First-principles data

Task: estimate the PBE0@PBE result for Zn$_{2}$Li$_{3}$SbO$_{6}$ [C2/m, #12].
Answer: calculated band gap 5.01 eV

Q: What does HSE06@PBE give for Zn$_{3}$Hg$_{2}$Cd$_{4}$Mg$_{3}$S$_{12}$ [P31m, #157]?
A: The calculated band gap is 2.34 eV.